First-principles data

Compound	Space group	Method	Remark	Highest-frequency Γ mode without LO–TO splitting [cm^-1]
SrCu2O2	I41/amd	HSE06 hybrid DFT	without LO-TO splitting	604